Mn5Ir2Ga in P-4m2, no. 115 was studied in r2SCAN, where its max. atomic moment equals 3.83 μB, its net magnetization equals 0.44 T, its Fermi-level spin polarization magnitude equals 38 % and its energy of the lowest non-ferromagnetic order relative to the ferromagnetic state equals -223 meV per magnetic atom.

Within r²SCAN+rVV10, Al2TiS4 in P4122 is found to have a max. atomic moment of 1.27 μB, a net magnetization of 0.00 T and an energy of the lowest non-ferromagnetic order relative to the ferromagnetic state of -25 meV per magnetic atom.

Within r2SCAN, MgVCrCuZnSn in Cmcm, no. 63 is found to have a max. atomic moment of 2.37 μB, a net magnetization of 0.00 T and a Fermi-level spin polarization magnitude of 0.00 %.

Ni3In2O6 in C2/m was studied in r2SCAN, where its max. atomic moment equals 1.63 μB, its net magnetization equals 0.00 T and its energy of the lowest non-ferromagnetic order relative to the ferromagnetic state equals -6 meV per magnetic atom.

Ba2La2NiAs4 in P21/m, no. 11 was studied in r2SCAN, where its max. atomic moment equals 0.41 μB, its net magnetization equals 0.00 T, its Fermi-level spin polarization magnitude equals 0.00 % and its energy of the lowest non-ferromagnetic order relative to the ferromagnetic state equals -8 meV per magnetic atom.

K2Fe3O4 in Ibam, no. 72 was studied in r²SCAN+U, where its max. atomic moment equals 3.21 μB, its net magnetization equals 0.00 T and its energy of the lowest non-ferromagnetic order relative to the ferromagnetic state equals -90 meV per magnetic atom.

YCu2O4 in C2/c, no. 15 was studied in r²SCAN+U, where its max. atomic moment equals 0.64 μB, its net magnetization equals 0.00 T and its energy of the lowest non-ferromagnetic order relative to the ferromagnetic state equals -2 meV per magnetic atom.

Within r2SCAN, HfVO4 in I41/a, no. 88 is found to have a max. atomic moment of 0.74 μB, a net magnetization of 0.18 T and an energy of the lowest non-ferromagnetic order relative to the ferromagnetic state of 1 meV per magnetic atom.

SrCrN2 in I-42d was studied in r2SCAN, where its max. atomic moment equals 1.66 μB, its net magnetization equals 0.41 T, its Fermi-level spin polarization magnitude equals 100 % and its energy of the lowest non-ferromagnetic order relative to the ferromagnetic state equals 50.8 meV per magnetic atom.

TiGeRuO6 in P21, no. 4 was studied in r2SCAN, where its max. atomic moment equals 1.03 μB and its net magnetization equals 0.00 T.

Within r2SCAN, BaZrNbSe5 in P1, no. 1 is found to have a max. atomic moment of 0.87 μB and an energy of the lowest non-ferromagnetic order relative to the ferromagnetic state of -61 meV per magnetic atom.

Within r2SCAN, CuIn2GeO6 in Pna21, no. 33 is found to have a max. atomic moment of 0.64 μB, a net magnetization of 0.00 T and an energy of the lowest non-ferromagnetic order relative to the ferromagnetic state of -13 meV per magnetic atom.